We ran r2SCAN on a near-interface P–H complex (P on the Si site) in SiO2/Si(001) (7.8 Å into the Si from interface 1) (remark: one site in one model; the passivant doesn't stay bonded at the defect; not checked against measurements) and found that its binding energy Eb (> 0 if bound) with respect to the H interstitial 7.1 Å deep in Si, for EF at the Si VBM is -0.37 eV, its H binding energy referenced to an interstitial site 7.1 Å inside the Si (Fermi level at the center of the Si bandgap, positive if favorable) is 0.29 eV and its energy gained on trapping H from an interstitial site 7.1 Å deep in the Si with EF at the bottom of the Si conduction band is 0.68 eV.